| formula | symmetry | case | method | share of the heat-carrying phonons' scattering that is by four-phonon collisions in r2SCAN with dispersion forces at 300 K [%] | free path beyond which half of the heat is carried at 300 K by the Boltzmann equation in r2SCAN [nm] |
|---|---|---|---|---|---|
| CuHg3GaTe5 | C2221 | temperature: 300 | r²SCAN+rVV10 | 36 | 6.9 |